{"formula": "I4/mmm Pt2Si(112) on R3c BiFeO3(11-20)", "xc": "r²SCAN+rVV10 with HSE06 band edges", "remark": "this method failed a lab check: a barrier's change between two metals on one substrate", "electron Schottky barrier [eV]": 0.74, "hole Schottky barrier [eV]": 2.64}